Calculated properties

When LaAu2GaO4 [C2/m] is calculated with r2SCAN+rVV10, the calculated smallest direct gap is 1.425 eV.